First-principles data

* Nb2Ni2Pt (P4/mbm): r2SCAN meta-GGA V/N 14.4 Å^3/atom
* hexagonal InPt2Tb (P63/mmc): r2SCAN meta-GGA V/N 20.2 Å^3/atom